Calculations on Rb2Ag2SnCl6 (C2/m) with r2SCAN+rVV10 yield an electron effective mass at 22° from the normal to the ab plane of 0.45 m0, an electron mass parallel to the b-axis of 0.58 m0 and a me* at 2° from [10−1] of 0.89 m0.